Computed values

compound, symmetry, case, functional, formation energy from the elements [eV per atom]
PdTa3S6, "P6322, hexagonal", spin polarisation off, r2SCAN+rVV10, -1.11
Ba2Mn2As2O, "C2/m, monoclinic", -, DFT-r2SCAN, -1.52
HgC4N2H4Br2, C2/m, -, r2SCAN+D4, -0.10
Ti4As2O11, "C2/c, monoclinic", -, DFT-r2SCAN, -2.69
HfTi2N2, Immm, -, DFT-r2SCAN, -1.67
CsNi(SCN)3, "P21/c, monoclinic", -, r2SCAN+rVV10, -0.15
Pt2CuSn, P4/mmm, -, DFT-r2SCAN, -0.34
Hf5N2, C2/c, -, DFT (LDA), -1.27